Simulation summary

At the r2SCAN+rVV10 level, a lone zirconium (Zr) atom on free-standing monolayer h-BN with a six-atom vacancy (one ring) singly H-terminated at each of 6 rim atoms (at the transition state for passing through) shows a shortest Zr-B distance of 2.48 Å and an E_def(sheet) of 2.94 eV.